1. SnZr2O5 in #14, gap: G0W0, wavelength: 589, thickness: 500: r2SCAN with independent particles and G0W0's gap polarization-dependent absorption edge shift 0.02 eV, optical absorption coefficient α at 589 nm 0.00 per μm, independent-particle electronic dielectric constant 5.11, Abbe number Vd 17.8